Computed values

According to r2SCAN+rVV10, benzene adsorbed on Si(111), with one H on each top Si atom (coverage 0.87 per nm², intact) (remark: not checked against measurements) has an adsorption energy, defined as E(adsorbate/surface) − E(surface) − E(free adsorbate) of -0.31 eV.
According to harmonic transition-state theory on RPBE//rev-vdW-DF2, AlH(CH3)2* dissociation into Al(CH3)2* and H* on Al-terminated Al3Ta(110) with 8.6 preadsorbed Cl atoms per nm² (1.4 nm² cell) (remark: the surface itself rearranges; the layer rearranges into a lower form than its reference; the layer has a lower arrangement that the search missed; counts from the reactant's rearranged layer; may include a further rebuilding of the surface; the barrier may be too low, as DFT didn't follow the whole path; the reactant is unbound in this method, so this means little) has a decadic logarithm of the forward rate coefficient in s⁻¹ at 200 °C of 12.5, a decadic logarithm of the forward rate coefficient in s⁻¹ at 300 °C of 12.7 and a decadic logarithm of the forward rate coefficient in s⁻¹ at 400 °C of 12.8.
At the PBEsol on rescaled r2SCAN geometries level, a free-standing 2.9 nm thick (10-11) film of Ti (space group P63/mmc) (26 atomic layers, both faces Ti-terminated and cut 0.37 Å above the next layer, 300 K, current along [11-2-3]) (remark: not checked against measurements; functionals differ widely on its moments) shows a ballistic conductance divided by width (Gb/W) of 16.6 G₀/nm, a specific ballistic conductance Gb/A of 0.449 ×10¹⁵ S/m², a (G_bal/A)/(G_bal/A)_bulk of 0.629, a relative conductivity σ/σ_bulk (constant-τ approximation, same τ for both) of 0.363 and a majority-spin fraction of the ballistic conductance of 47 %.
According to LDA, a parallel bilayer of GaSe-type InS on SnSe2 sliding from AbC AbbA to AbC BccB stacking (sites lettered from the bottom, anions in capitals, strained to a common lattice) (remark: not checked against measurements; the LDA lacks long-range dispersion) has an interlayer binding energy (in AbC AbbA stacking) of 10.96 meV/Å².
At the harmonic transition-state theory on r2SCAN+rVV10//rev-vdW-DF2 level, the reaction Mo((CH3)3CN)2(N(CH3)2)2* → Mo((CH3)3CN)(N(CH3)2)2* + (CH3)3CN* on Mo(110) precovered with 2.3 (CH3)3CN per nm² (1.75 nm² cell) (remark: the same calculation in rev-vdW-DF2 missed its lab check on clean surfaces' barriers; may be too fast, as any rise to the separated fragments isn't counted) shows a decadic logarithm of the forward rate coefficient in s⁻¹ at 200 °C of 3.1, a decadic logarithm of the forward rate coefficient in s⁻¹ at 300 °C of 4.8 and a decadic logarithm of the forward rate coefficient in s⁻¹ at 400 °C of 6.0.
According to LDA on r2SCAN+rVV10 geometries, a polar o-phase (Pca21) HfO2 (010) film with 6 layers of metal ions and vacuum on both sides (polar axis c, with 2 NH3 taken up on each face per 26 Å² cell) (remark: not checked against measurements; the bare film is only metastable) has an E_ads per NH3 on the clean slab (negative if exothermic) of -1.726 eV.
At the r²SCAN level, a Ga atom (bonded to 5 O at 1.90 to 2.00 Å) in a-InGaZnO (In:Ga:Zn = 3:2:1) (defect-free, quenched sample 3) (remark: such values missed their lab check; a learned potential made the glass) shows a ⁷¹Ga quadrupolar coupling constant C_Q of 19.8 MHz and an EFG tensor asymmetry of 0.27.
At the rev-vdW-DF2 level, solid Ce2(dme)3(hfac)6 (molecular crystal, space group P21/c, 2 formula units per primitive cell, an ordered model of a disordered crystal) shows a Ce-O bond length (avg.) of 2.543 Å, a minimum intermolecular F–H distance of 2.39 Å, a minimum intermolecular F–C distance of 3.12 Å and a shortest intermolecular fluorine–fluorine contact distance of 2.83 Å.
According to r2SCAN+rVV10 on rescaled PBEsol geometries, a kink in the step along [1-10] on the (110) surface of Cu (space group Fm-3m) (unreconstructed, from the vicinal (15 17 -3) surface with kinks 7.6 Å apart and terraces 9.5 Å wide) (remark: this method missed its lab check; not converged with the slab's thickness or the k-mesh) has an average distance between independent, thermally generated kinks as estimated at 25 °C of 110 nm.
According to rev-vdW-DF2, inward diffusive transport of S at the mixed Si–Ti termination of TiSi(210) (axes b < c < a, 1.0 S atoms/nm², from its most stable site on the surface to that up to 2.15 Å deep) (remark: not checked against measurements; the saddle leads to a state with a displaced host atom) has an overall classical barrier height (ZPE excluded) of 3.78 eV, a zero-point energy correction to the barrier of 0 eV and a preexponential factor A at 300 °C of 2.6e+12 s⁻¹.
According to HSE06 ΔSCF, a Hf atom (bonded to 6 O at 1.94 to 2.45 Å and 1 S at 2.74 Å; bonded to the added S; 3.4 Å into the amorphous HfO2 from the interface) at an O vacancy with added S (charge +2; 2.6 Å into the amorphous HfO2 from the interface) in a stack of non-crystalline HfO2 layer over a non-crystalline In2O3 underlayer (remark: atoms' shifts narrowly missed their lab check; one small model of the interface; includes a wider rearrangement of the stack; the frozen core made Hf's shifts 21% too large in test molecules) has a Hf 4f BE shift (reference: mean peak position inside the amorphous HfO2, defect absent) of -0.33 eV.
According to r2SCAN+rVV10, the reaction Ge-Se + HF → Ge-F + H-Se of one molecule with one Ge-Se bond in a-GeSe (at one 2.37 Å bond picked for a low transition state, with the attacked Ge bonded to 2 Se and 2 Ge, and the leaving Se to 2 Ge at an angle of 113° to the bond) (remark: a learned potential made the glass) has a theoretical Eg(Γ) before the molecule arrives of 1.00 eV and a theoretical Γ-point band gap of the supercell in the pre-reaction complex of 1.00 eV.